{"compound": "(110)-oriented TaRu₅Si₄ surface", "space_group": "P4/mmm, tetragonal", "system": "thickness t = 4.1 Å", "method": "HSE", "density of states within about 0.2 eV of the Fermi level [states/eV per atom]": 0.571}
{"compound": "DyNiIn₂", "space_group": "Cmcm, orthorhombic", "method": "HSE", "density of states within about 0.2 eV of the Fermi level [states/eV per atom]": 0.361, "spin polarisation near the Fermi level [%]": -11.14, "largest spin moment on one atom [μB]": 5.102}
{"compound": "(10-10)-oriented Sc₂Zn₃Al surface", "space_group": "P6₃/mmc, hexagonal", "system": "thickness t = 9.1 Å", "method": "GGA-PBEsol", "density of states within about 0.2 eV of the Fermi level [states/eV per atom]": 1.002}
{"compound": "(11-20)-oriented MnCoGe surface", "space_group": "P6₃/mmc, hexagonal", "system": "thickness t = 8.0 Å", "method": "GGA-PBEsol", "density of states within about 0.2 eV of the Fermi level [states/eV per atom]": 0.882, "spin polarisation near the Fermi level [%]": -7.22, "largest spin moment on one atom [μB]": 2.721}
{"compound": "(010)-oriented Hf₂NiGe₂ surface", "space_group": "C2/m, monoclinic", "system": "thickness t = 5.9 Å", "method": "r²SCAN", "density of states within about 0.2 eV of the Fermi level [states/eV per atom]": 0.777}
{"compound": "(111)-oriented Ni₂B surface", "space_group": "Fm-3m, cubic", "system": "thickness t = 8.3 Å", "method": "vdW-DF2", "density of states within about 0.2 eV of the Fermi level [states/eV per atom]": 0.334}
{"compound": "(111)-oriented VW surface", "space_group": "Fd-3m, cubic", "system": "thickness t = 14.1 Å", "method": "MGGAC", "density of states within about 0.2 eV of the Fermi level [states/eV per atom]": 0.889}
{"compound": "(10-10)-oriented Mg₂Ga surface", "space_group": "P6₃/mmc, hexagonal", "system": "thickness t = 10.8 Å", "method": "GGA-PBEsol", "remark": "doubtful", "density of states within about 0.2 eV of the Fermi level [states/eV per atom]": 0.356}
{"compound": "V2In", "space_group": "I4/mmm", "system": "(100) surface, 4.7 Å film", "method": "r²SCAN", "density of states within about 0.2 eV of the Fermi level [states/eV per atom]": 0.811}
{"compound": "Au2SnBi", "space_group": "Pmmn", "method": "HISS", "density of states within about 0.2 eV of the Fermi level [states/eV per atom]": 0.348}
{"compound": "(110)-oriented LaPdIn₄ surface", "space_group": "Cmcm, orthorhombic", "system": "thickness t = 13.2 Å", "method": "r2SCAN+rVV10", "density of states within about 0.2 eV of the Fermi level [states/eV per atom]": 0.403}
{"compound": "(100)-oriented BaRhB surface", "space_group": "P4/nmm, tetragonal", "system": "thickness t = 9.7 Å", "method": "HSE", "remark": "doubtful", "density of states within about 0.2 eV of the Fermi level [states/eV per atom]": 0.468}
{"compound": "SrAu3", "space_group": "R-3m", "system": "(11-20) surface, 7.0 Å film", "method": "GGA-PBEsol", "density of states within about 0.2 eV of the Fermi level [states/eV per atom]": 0.287}
{"compound": "Fr₃Bi", "system": "(110)-oriented slab, around 10 angstroms thick, outermost francium swapped out for sodium", "method": "GGA-PBEsol", "remark": "doubtful", "density of states within about 0.2 eV of the Fermi level [states/eV per atom]": 0.619}
{"compound": "Nb2Mo2CN3", "space_group": "P2/m", "system": "(110) surface, 10.2 Å film", "method": "GGA-PBEsol", "density of states within about 0.2 eV of the Fermi level [states/eV per atom]": 0.549}
{"compound": "(001)-oriented LaNiCu₂ surface", "space_group": "P-1, triclinic", "system": "thickness t = 12.0 Å", "method": "GGA-PBEsol", "density of states within about 0.2 eV of the Fermi level [states/eV per atom]": 0.625}
{"compound": "Hf₂CoGe₂", "space_group": "P4/mbm, tetragonal", "method": "GGA-PBEsol", "density of states within about 0.2 eV of the Fermi level [states/eV per atom]": 0.498}
{"compound": "(001)-oriented B19 VPt surface", "space_group": "Pmma, orthorhombic", "system": "thickness t = 19.0 Å", "method": "GGA-PBEsol", "density of states within about 0.2 eV of the Fermi level [states/eV per atom]": 1.093}
{"compound": "MgPd₂Cu", "system": "(110)-oriented slab, around 11 angstroms thick, outermost copper swapped out for manganese", "method": "r²SCAN", "density of states within about 0.2 eV of the Fermi level [states/eV per atom]": 0.311, "largest spin moment on one atom [μB]": 4.241}
{"compound": "(110)-oriented TiNbCN surface", "space_group": "I4₁md, tetragonal", "system": "thickness t = 7.7 Å", "method": "GGA-PBEsol", "density of states within about 0.2 eV of the Fermi level [states/eV per atom]": 0.441}
{"compound": "(10-10)-oriented Mg₆In₂Ga surface", "space_group": "P-62m, hexagonal", "system": "thickness t = 20.8 Å", "method": "HSE", "remark": "doubtful: the k-mesh, or the interpolation on it, may be too coarse", "density of states within about 0.2 eV of the Fermi level [states/eV per atom]": 0.255}
{"compound": "Hf₂CSe", "space_group": "P6₃/mmc, hexagonal", "method": "r2SCAN+SOC", "density of states within about 0.2 eV of the Fermi level [states/eV per atom]": 0.168}
{"compound": "WSnS₂Se₂", "space_group": "Cm, monoclinic", "system": "two-dimensional (2D) nanosheet, 3L", "method": "r2SCAN-L", "density of states within about 0.2 eV of the Fermi level [states/eV per atom]": 0.326}
{"compound": "LaYInGa", "system": "(110) film, about 8 Å thick, with Tl for the outermost In", "method": "rev-vdW-DF2", "density of states within about 0.2 eV of the Fermi level [states/eV per atom]": 1.218}